First-principles data

According to HSE, Cu5Au (C2/m) has a mean density of states in a window of roughly ±0.2 eV centred on E_F of 0.225 states/eV per atom. At the LDA level, η-AuSn4 (Ccce) (+1.6% uniaxial strain along [001]) shows a mean density of states in a window of roughly ±0.2 eV centred on E_F of 0.456 states/eV per atom. According to GFN1-xTB (tight binding), SnSi6C (P3m1) has a mean density of states in a window of roughly ±0.2 eV centred on E_F of 0.329 states/eV per atom. At the HSEsol level, Cu4BP (P4/mmm) (fixed Ni4BP cell) shows a mean density of states in a window of roughly ±0.2 eV centred on E_F of 0.302 states/eV per atom. According to rVV10, Zr4P2Se3S (Pm) (ε_[100] = -0.75%, uniaxial) (remark: doubtful) has a mean density of states in a window of roughly ±0.2 eV centred on E_F of 0.371 states/eV per atom. At the SCAN level, the Ti-Ir-Ag compound TiIrAg2 (P4/mmm) shows a mean density of states in a window of roughly ±0.2 eV centred on E_F of 0.648 states/eV per atom, a Fermi velocity averaged over the Fermi surface of 3.245 10⁵ m/s, a spin polarization around the Fermi energy of 44.04 % and a largest on-site spin moment of 0.608 Bohr magnetons. According to GGA-PBEsol, the Zr-Fe-Au compound ZrFe4Au (F-43m) has a mean density of states in a window of roughly ±0.2 eV centred on E_F of 1.041 states/eV per atom, a spin polarization around the Fermi energy of -47.43 %, a Voigt–Reuss–Hill shear modulus of 96.04 GPa, a Young's modulus E in the Hill approximation of 244.4 GPa, a single-crystal elastic constant C11 of 277.7 GPa and a single-crystal elastic constant C44 of 114.4 GPa. According to LDA, the Ti-Nb compound TiNb (I4/mmm) has a mean density of states in a window of roughly ±0.2 eV centred on E_F of 1.837 states/eV per atom. According to r²SCAN, the Ca-Sc-Zn compound CaScZn4 (Pmmm) (biaxial ε_∥ = -1%, (001) plane) has a mean density of states in a window of roughly ±0.2 eV centred on E_F of 0.494 states/eV per atom, a total energy per atom referenced to zero strain of 1.595 meV per atom and an avg. in-plane stress (+ = tension) of -1.389 GPa. According to r2SCAN+SOC, the Nb-Au compound NbAu3 (P63/mmc) (fixed NbPd3 cell) has a mean density of states in a window of roughly ±0.2 eV centred on E_F of 0.999 states/eV per atom. According to GGA-PBEsol, the Sr-Ru-Ga compound Sr2RuGa (R3m) has a mean density of states in a window of roughly ±0.2 eV centred on E_F of 0.836 states/eV per atom, a Voigt–Reuss–Hill shear modulus of 9.21 GPa, a Young's modulus E in the Hill approximation of 24.75 GPa, a single-crystal elastic constant C11 of 71.83 GPa, a single-crystal elastic constant C12 of 42.82 GPa and a single-crystal elastic constant C13 of 9.55 GPa. According to optPBE-vdW, the Ti-Ta-Nb-Ru compound Ti2TaNbRu4 (P4/mmm) has a mean density of states in a window of roughly ±0.2 eV centred on E_F of 1.084 states/eV per atom. At the HSE level, Ba2Zn4Bi3P (barium zinc bismuth phosphide) (C222) (biaxial ε_∥ = +3%, (001) plane) (remark: doubtful) shows a mean density of states in a window of roughly ±0.2 eV centred on E_F of 0.212 states/eV per atom and a total energy per atom referenced to zero strain of 11.97 meV per atom. At the vdW-DF3-opt1 level, NbCdCl4 (niobium cadmium chloride) (C2/m) shows a mean density of states in a window of roughly ±0.2 eV centred on E_F of 0.256 states/eV per atom. At the r2SCAN+D3(BJ)-ATM level, CaPd2GeSi (I4mm) shows a mean density of states in a window of roughly ±0.2 eV centred on E_F of 0.494 states/eV per atom. According to HSE, Cu3Au-type MnPt3 (under biaxial strain of +2% in the (111) plane, other dimensions fixed) has a mean density of states in a window of roughly ±0.2 eV centred on E_F of 0.472 states/eV per atom, a spin polarization around the Fermi energy of 14.61 % and a largest on-site spin moment of 4.298 Bohr magnetons. Measurements on unstrained MnPt3 (Cu3Au type, Pm-3m) find an ordered moment of 3.6 μB (for Mn, 77 K, atomically ordered).